Computed values

| compound | space group | case | theory | remark | result |
|---|---|---|---|---|---|
| LaYBiTe | R3m | (11-20) surface, 6.7 Å film | DFT-LDA | - | DOS near EF (about ±0.2 eV) 0.520 states/eV per atom |
| Zr4N5 | - | (100) surface slab, thickness ≈ 11 Å, P substituted for the outermost N | WC | - | DOS near EF (about ±0.2 eV) 0.164 states/eV per atom |
| Sc5SnTe5 | C2/m | (100) surface, 12.2 Å film | WC | - | DOS near EF (about ±0.2 eV) 0.404 states/eV per atom |
| Ni2CuAl4 | Amm2 | (010) surface, 6.9 Å film | HSE | - | DOS near EF (about ±0.2 eV) 0.348 states/eV per atom |
| GdAl | - | (110) surface slab, thickness ≈ 8 Å, Ga substituted for the outermost Al | DFT-LDA | - | DOS near EF (about ±0.2 eV) 1.456 states/eV per atom; spin polarization near the Fermi level -27.43 %; largest local spin magnetic moment μ_spin 7.031 Bohr magnetons |
| Nb5Te4 | I4/m, No. 87 | (101) surface, 3.4 Å thin film | SOGGA | - | DOS near EF (about ±0.2 eV) 0.590 states/eV per atom |
| YRh2B2C | - | (100) film, about 8 Å thick | GGA-PBEsol | - | DOS near EF (about ±0.2 eV) 0.357 states/eV per atom |
| Pd8Zn2Sb | C2/m, No. 12 | (110) surface, 11.6 Å thin film | GGA-PBEsol | - | DOS near EF (about ±0.2 eV) 0.515 states/eV per atom |
| NbNi2 | Cmcm, No. 63 | - | HSE | - | DOS near EF (about ±0.2 eV) 0.365 states/eV per atom |
| Ti6Ta2Mo | P-3, No. 147 | (0001) surface, 8.4 Å thin film | N12 | doubtful: the cells may differ in a second way, such as a distortion that only some of them made, so their differences needn't come from the stated change | DOS near EF (about ±0.2 eV) 1.548 states/eV per atom |
| Ti4CrN5 | I4/mmm | - | HSE | not the ground state | DOS near EF (about ±0.2 eV) 0.274 states/eV per atom; spin polarization near the Fermi level -16.96 %; largest local spin magnetic moment μ_spin 2.511 Bohr magnetons |
| VMnRuZn | F-43m, No. 216 | (110) surface, 6.2 Å thin film | GGA-PBEsol | doubtful | DOS near EF (about ±0.2 eV) 0.838 states/eV per atom; spin polarization near the Fermi level -26.99 %; largest local spin magnetic moment μ_spin 3.306 Bohr magnetons |
| La2SbO2 | I4/mmm, No. 139 | - | vdW-DF-cx | - | DOS near EF (about ±0.2 eV) 0.175 states/eV per atom |
| Hf2In5 | - | (100) surface slab, thickness t ≈ 10 Å | v2-sregTM | - | DOS near EF (about ±0.2 eV) 0.725 states/eV per atom |
| BaPdZnSb2 | P4/nmm | (110) surface, 9.5 Å film | HSE | - | DOS near EF (about ±0.2 eV) 0.273 states/eV per atom |
| IrPt3Ni3 | R-3, No. 148 | (0001) surface, 8.6 Å thin film | HISS | - | DOS near EF (about ±0.2 eV) 0.215 states/eV per atom; spin polarization near the Fermi level -18.05 %; largest local spin magnetic moment μ_spin 1.379 Bohr magnetons |